DFT results

- CHC(O)CHCO* + O* → CC(O)CHCO* + OH* on Ru(10-11): r²SCAN+rVV10//rev-vdW-DF2 (remark: the same calculation in rev-vdW-DF2 missed its lab check) activation barrier from the separately adsorbed reactants 1.72 eV
- the reaction RuCl4* + H* → RuCl3* + HCl* on Al-terminated RuAl(100): RPBE//rev-vdW-DF2 (remark: only an estimate, as no saddle converged) activation barrier from the separately adsorbed reactants 2.56 eV
- the reaction Al(CH3)2Cl* + RhCl(CO)2* → Al(CH3)2Cl2* + Rh(CO)2* on Al/Rh-terminated RhAl(110): r²SCAN+rVV10//rev-vdW-DF2 (remark: the same calculation in rev-vdW-DF2 missed its lab check; close to its periodic image, so may depend on the cell's size; only an estimate, as no saddle converged; further bonds break past the saddle) activation barrier from the separately adsorbed reactants 0.71 eV
- reaction Cu(cod)* + O* → Cu* + cyclo[CH(O)CH2CH2CHCHCH2CH2CH]* on Cu(111), cod: 1,5-cyclooctadiene: optB88-vdW//rev-vdW-DF2 (remark: the same calculation in rev-vdW-DF2 missed its lab check; the saddle is only one stage's, and another may be higher; the barrier may be too low, as DFT didn't follow the whole path; DFT didn't follow the whole path) activation barrier from the separately adsorbed reactants 1.25 eV
- step in which adsorbed Ir(CO)3 and adsorbed AlH3Cl react to give adsorbed IrH(CO)3 and adsorbed AlH2Cl on Al/Ir-terminated IrAl(110): rev-vdW-DF2 (remark: this method missed its lab check; a bond is so stretched that an adsorbate may be little more than its pieces) activation barrier from the separately adsorbed reactants 0.81 eV
- the reaction SiH4* + Cl* → SiH3* + HCl* on Si-terminated TiSi(210) (axes b < c < a): RPBE//rev-vdW-DF2 (remark: only an estimate, as no saddle converged) activation barrier from the separately adsorbed reactants 1.30 eV
- reaction CoCp(CO)2* + H* → Co(CO)2* + CpH* on Co/Si-terminated CoSi2(110): r²SCAN+rVV10//rev-vdW-DF2 (remark: the same calculation in rev-vdW-DF2 missed its lab check; the saddle is only one stage's, and another may be higher; DFT didn't follow the whole path) activation barrier from the separately adsorbed reactants 0.91 eV
- step in which adsorbed Ti(NH)F and adsorbed H react to give adsorbed Ti(NH) and adsorbed HF on N/Ti-terminated TiN(100): rev-vdW-DF2 (remark: this method missed its lab check; freeing the products takes more than this barrier; a reactant or product has no intact minimum) activation barrier from the separately adsorbed reactants 2.27 eV